When one HF molecule on free-standing graphene with a trivacancy (in the physisorbed state) is calculated with rev-vdW-DF2 on r2SCAN+rVV10 geometries (remark: the molecule can also react with the sheet), the net spin moment is 1 μB. When In on Si's site near the interface of amorphous SiO2 on amorphous InGaZnO4 (2.1 Å into the amorphous SiO2 from interface 2, at a site bonded to 4 O) is calculated with hybrid DFT (HSE06) (remark: one site in one model), the net spin moment (charge state 0) is 1 μB, the length of the In atom's shortest bond, to O (charge state 0) is 1.970 Å, the intrinsic atomic orbital (IAO) charge of the In atom (charge state 0) is 1.34 e and the largest Hirshfeld spin of one atom, on O (charge state 0) is 0.56 μB.